First-principles data

[DFT-PBEsol] Hg₃Sn₂Se₂Te₃ (space group R3m): electronic density of states near the Fermi level (within about 0.2 eV) = 0.333 states/eV per atom
[DFT (LDA)] rock-salt InP (space group Fm-3m), +1% biaxial strain in the (110) plane, other dimensions held: electronic density of states near the Fermi level (within about 0.2 eV) = 0.528 states/eV per atom, average vF = 7.741 10⁵ m/s, E_strain = 2.338 meV per atom, average of the two in-plane principal stresses (tension taken as positive) = 1.989 GPa
[OFR2] InAl₂P₂Sb (space group P3m1): electronic density of states near the Fermi level (within about 0.2 eV) = 0.098 states/eV per atom
[DFT (LDA)] RbCsO6 (space group Cmmm): electronic density of states near the Fermi level (within about 0.2 eV) = 1.473 states/eV per atom
[DFT-PBEsol] NbAl (space group P63/mmc): electronic density of states near the Fermi level (within about 0.2 eV) = 0.670 states/eV per atom, average vF = 4.808 10⁵ m/s, ħω_p (directional average) = 5.331 eV, free-carrier plasma energy in the ab plane = 5.846 eV, c-axis Drude plasma frequency = 4.113 eV, product of resistivity and electron mean free path, averaged over directions = 10.00 10⁻¹⁶ Ω m²
[SCAN+rVV10] Y₂Ir₂In (space group Immm): electronic density of states near the Fermi level (within about 0.2 eV) = 0.680 states/eV per atom
[DFT (LDA)] SrMgCu₂Zn₂ (space group P3̄m1): electronic density of states near the Fermi level (within about 0.2 eV) = 0.432 states/eV per atom
[DFT-HSE06] HfRu₂As₂ (space group I4/mmm), in the unit cell of HfRu₂P₂: electronic density of states near the Fermi level (within about 0.2 eV) = 0.271 states/eV per atom
[BLYP] Sr3In2SnGe (space group Imm2): electronic density of states near the Fermi level (within about 0.2 eV) = 0.316 states/eV per atom
[MS-B86bl] Sr₂MnO₂F₂ (space group I4/mmm), in the unit cell of Sr₂CuO₂F₂: electronic density of states near the Fermi level (within about 0.2 eV) = 0.265 states/eV per atom, spin polarization around the Fermi energy = -87.69 %, largest local magnetic moment (spin contribution) = 2.829 μB
[DFT-PBEsol] Sc3GaO (space group Pm-3m): electronic density of states near the Fermi level (within about 0.2 eV) = 0.577 states/eV per atom, modulus of rigidity (Hill average) = 74.97 GPa, E_VRH = 184.6 GPa, C11 = 224.4 GPa, C12 = 59.32 GPa, C44 = 70.31 GPa
[DFT (LDA)] Rh₃PtGa₂ (space group P3̄m1), in the unit cell of Rh₃NiGa₂: electronic density of states near the Fermi level (within about 0.2 eV) = 0.503 states/eV per atom